Computed values

r²SCAN+rVV10 predicts that C28H24CoN6O8 (space group #2) has a mean Bader basin volume V_Bader of N of 18.1 Å^3, a mean Bader basin volume V_Bader of H of 4.7 Å^3, a mean Bader basin volume V_Bader of Co of 9.1 Å^3, a mean Bader basin volume V_Bader of C of 9.9 Å^3 and a mean Bader basin volume V_Bader of O of 16.6 Å^3. r²SCAN+rVV10 predicts that Cs2IrBr2F4 (space group I4/mmm) has a mean Bader basin volume V_Bader of Cs of 35.3 Å^3, a mean Bader basin volume V_Bader of Ir of 13.1 Å^3, a mean Bader basin volume V_Bader of Br of 33.5 Å^3 and a mean Bader basin volume V_Bader of F of 15.5 Å^3. DFT (r2SCAN) gives Al7Co5Sc6 (space group #193) a mean Bader basin volume V_Bader of Sc of 11.5 Å^3, a mean Bader basin volume V_Bader of Co of 23.6 Å^3 and a mean Bader basin volume V_Bader of Al of 13.3 Å^3. r²SCAN+rVV10 gives BiF6Sr (space group #166) a mean Bader basin volume V_Bader of Sr of 17.2 Å^3, a mean Bader basin volume V_Bader of Bi of 14.9 Å^3 and a mean Bader basin volume V_Bader of F of 14.2 Å^3. DFT (r2SCAN) predicts that Ca3Ga2Si2 (space group #12) has a mean Bader basin volume V_Bader of Ca of 15.1 Å^3, a mean Bader basin volume V_Bader of Ga of 26.5 Å^3 and a mean Bader basin volume V_Bader of Si of 33.7 Å^3. r²SCAN+rVV10 gives NOClF4 (space group I4cm) a mean Bader basin volume V_Bader of N of 9.4 Å^3, a mean Bader basin volume V_Bader of Cl of 14.4 Å^3, a mean Bader basin volume V_Bader of O of 12.1 Å^3 and a mean Bader basin volume V_Bader of F of 14.5 Å^3. r²SCAN+U gives Cs4PuBr6 (space group Cmce) a mean Bader basin volume V_Bader of Cs of 40.2 Å^3, a mean Bader basin volume V_Bader of Pu of 24.9 Å^3 and a mean Bader basin volume V_Bader of Br of 44.7 Å^3. DFT (r2SCAN) predicts that LaMg5Ni (space group #63) has a mean Bader basin volume V_Bader of La of 26.8 Å^3, a mean Bader basin volume V_Bader of Mg of 17.4 Å^3 and a mean Bader basin volume V_Bader of Ni of 42.6 Å^3. r²SCAN+rVV10 predicts that C16H22Fe3N2O20P4 (space group P-1) has a mean Bader basin volume V_Bader of N of 13.9 Å^3, a mean Bader basin volume V_Bader of H of 4.1 Å^3, a mean Bader basin volume V_Bader of Fe of 10.4 Å^3, a mean Bader basin volume V_Bader of C of 9.2 Å^3, a mean Bader basin volume V_Bader of P of 3.5 Å^3 and a mean Bader basin volume V_Bader of O of 16.4 Å^3. DFT (r2SCAN) gives Au5Mg4Sb (space group #123) a mean Bader basin volume V_Bader of Mg of 5.7 Å^3, a mean Bader basin volume V_Bader of Au of 27.8 Å^3 and a mean Bader basin volume V_Bader of Sb of 23.1 Å^3. r²SCAN+rVV10 predicts that Au6K4S5 (space group #190) has a mean Bader basin volume V_Bader of K of 20.8 Å^3, a mean Bader basin volume V_Bader of Au of 28.7 Å^3 and a mean Bader basin volume V_Bader of S of 26.4 Å^3. DFT (r2SCAN) predicts that O7SbTb3 (space group #63) has a mean Bader basin volume V_Bader of Tb of 13.8 Å^3, a mean Bader basin volume V_Bader of Sb of 9.0 Å^3 and a mean Bader basin volume V_Bader of O of 13.8 Å^3.